{"formula": "β-gallium oxide", "case": "point defect Se(O), threefold (two octahedral Ga neighbors) O site, charge +2, Se relaxed off the site, no free-carrier scattering, 1e20 defects/cm³", "xc": "HSE06 (partly with r2SCAN force constants) + T-matrix and Boltzmann transport", "remark": "the same calculation in r2SCAN missed its lab check on dopants that give free carriers; the defect's scattering is probably a little low; the longest shear waves are probably too slow", "defect contribution to the mean phonon scattering rate at 1 THz [ns⁻¹]": 2.1}
{"formula": "ZnInGaO4", "sg": "R3m", "case": "Er on Ga's site, ordered model, neutral, 1e20 defects/cm³", "xc": "PBEsol (partly with r2SCAN force constants) + T-matrix and Boltzmann transport", "remark": "the same calculation in r2SCAN missed its lab check; the real, disordered material conducts heat much less well", "defect contribution to the mean phonon scattering rate at 1 THz [ns⁻¹]": 0.39, "defect contribution to the mean phonon scattering rate at 1.5 THz [ns⁻¹]": 3.6, "defect contribution to the mean phonon scattering rate at 4 THz [ns⁻¹]": 29}
{"formula": "4H-silicon carbide", "case": "point defect W(Si), 4H polytype, quasi-cubic (k) Si site, charge +1, 1 unpaired electron, no free-carrier scattering, 1e20 defects/cm³", "xc": "r2SCAN + T-matrix and Boltzmann transport", "remark": "this method missed its lab check on dopants that give free carriers; the defect's scattering is probably a little low; leaves out scattering by the defect's spin or reorientation; rough, as its electronic state depends on the k-points", "defect contribution to the mean phonon scattering rate at 2 THz [ns⁻¹]": 5.7, "defect contribution to the mean phonon scattering rate at 3 THz [ns⁻¹]": 430, "defect contribution to the mean phonon scattering rate at 4 THz [ns⁻¹]": 410, "defect contribution to the mean phonon scattering rate at 6 THz [ns⁻¹]": 120, "defect contribution to the mean phonon scattering rate at 8 THz [ns⁻¹]": 110, "defect contribution to the mean phonon scattering rate at 12 THz [ns⁻¹]": 91}